{"formula": "ordered CsPbBr1.5Cl1.5", "sg": "Cm", "xc": "PET-OMat-S (machine-learned potential)", "transverse wave speed c_T in a polycrystalline solid [km s⁻¹]": 1.220, "Θ_D (elastic) [K]": 120.7}
{"formula": "ordered Hf0.5Ti0.5C", "sg": "P4/mmm", "xc": "PET-OMAD-S (machine-learned potential)", "remark": "without LO-TO splitting", "maximum zone-center phonon frequency (no LO-TO splitting) [cm-1]": 646}